Calculated properties

With TASK, we obtain for Al3P2As (#156) (-0.75% uniaxial strain along [1-100]) a computed minimum vertical band gap of 3.501 eV.
With SCAN+rVV10, we obtain for Ga3AlSe2S2 (#6) a mean atomic volume of 23.2 A^3/atom.
Calculations on ordered ZnSe0.125Te0.875 (#156) with GGA-PBEsol yield a hole conductivity effective mass (directional harmonic mean) of 0.225 m_0.
Calculations on rock salt sodium bromide (+3.38% shear strain between [110] and [001]) with HSE06 hybrid DFT yield a computed E_gap of 5.27 eV. Experimentally, unstrained NaBr (Fm-3m) has a band gap of 7.7 eV (single crystal).